Computed values

Li3Mn2(HP2O7)(P2O7) (space group P1) by r2SCAN+U => shortest H–O bond length 1.10 angstrom, shortest P–O bond length 1.50 angstrom, shortest Li–O bond length 1.91 angstrom, shortest Mn–O bond length 2.10 angstrom